Q: What does RPBE give for Mg diffusion along the Σ19 (331)[1-10] symmetric tilt grain boundary in fcc Al (remark: the same calculation in r2SCAN missed its lab check)?
A: The activation energy for migration of the Mg–vacancy pair on Al sites along [11̄0] is 0.77 eV and the activation energy for migration of the Mg–vacancy pair on Al sites along [116̄] is 1.01 eV.